Calculated properties

- V2RuIr (Immm): r²SCAN ω<sub>p</sub> 3.34 eV, square root of the mean-square Fermi velocity 3.46 ×10⁵ m/s, interconnect figure of merit ρλ 18.2 ×10⁻¹⁶ Ω m², smallest principal plasma frequency 2.77 eV, maximum plasma frequency 4.05 eV, ρλ product along the best axis 13.3 ×10⁻¹⁶ Ω m²
- TlIF4 (C2/c): r²SCAN average Bader volume of Tl 29.8 Å^3, average Bader volume of I 26.9 Å^3, average Bader volume of F 17.2 Å^3
- tetragonal Ta-Cr-Ru compound Ta<sub>5</sub>CrRu<sub>4</sub> (P4/mmm): r²SCAN E<sub>f</sub> -0.33 eV atom⁻¹
- orthorhombic Ba-La-Ag compound BaLaAg<sub>3</sub> (Cmcm): r²SCAN Ag–Ag nearest-neighbor distance 2.80 Å, nearest-neighbour La–Ag distance 3.25 Å, nearest-neighbour Ba–Ag distance 3.48 Å
- rhombohedral Sc-Zr-Rh compound Sc<sub>2</sub>Zr<sub>2</sub>Rh<sub>3</sub> (R-3m): r²SCAN average Bader volume of Sc 12.4 Å^3, average Bader volume of Zr 14.3 Å^3, average Bader volume of Rh 26.9 Å^3
- tetragonal RbNa<sub>2</sub>PO<sub>4</sub> (I-42m): r²SCAN conduction-band effective mass 0.49 m_0
- orthorhombic lanthanum manganese indium telluride LaMnInTe<sub>3</sub> (Pnma): r2SCAN+rVV10 convex hull distance ΔE<sub>hull</sub> 79 meV atom⁻¹, cohesive energy (E<sub>coh</sub>) 3.97 eV atom⁻¹, mass per unit volume 5.98 g/cm^3, SOC-corrected formation energy -0.988 eV atom⁻¹
- monoclinic Ba-Zn-In compound Ba<sub>2</sub>Zn<sub>2</sub>In (C2/m): r²SCAN average Bader volume of Ba 32.4 Å^3, average Bader volume of Zn 30.2 Å^3, average Bader volume of In 33.6 Å^3
- V9Mo (C2/m): r²SCAN magnetic moment per atom 0.00 μ_B/atom
- K2Np2VS6 (C2/m): r2SCAN+rVV10 average Bader volume of K 21.6 Å^3, average Bader volume of Np 19.1 Å^3, average Bader volume of V 11.3 Å^3, average Bader volume of S 31.3 Å^3
- h-zirconium ruthenium phosphide: r²SCAN Fermi-level density of states 0.76 per eV per atom
- tetragonal La-Mg-Ir-Sn compound La<sub>2</sub>MgIr<sub>4</sub>Sn<sub>3</sub> (P-4m2): r²SCAN λ<sub>dip</sub> (reflectance) 670 nm, reflectance R(λ<sub>dip</sub>) 47 %
- tetragonal lanthanum aluminum antimonide La<sub>5</sub>Al<sub>2</sub>Sb (I4/mcm): r²SCAN bulk modulus B 46 GPa
- monoclinic Mg-Zn-Ga compound Mg<sub>2</sub>Zn<sub>3</sub>Ga<sub>8</sub> (C2/m): r²SCAN ω<sub>p</sub> 4.65 eV, square root of the mean-square Fermi velocity 7.85 ×10⁵ m/s, interconnect figure of merit ρλ 18.9 ×10⁻¹⁶ Ω m², smallest principal plasma frequency 4.01 eV, maximum plasma frequency 5.33 eV, ρλ product along the best axis 14.6 ×10⁻¹⁶ Ω m²
- trigonal rubidium lithium technetium bromide RbLiTcBr<sub>6</sub> (P-31c): r2SCAN+rVV10 separation of the two highest valence bands in the VBM spin channel 0.00 eV
- orthorhombic Sc<sub>4</sub>C<sub>2</sub>P (Cmcm): r²SCAN bulk modulus B 126 GPa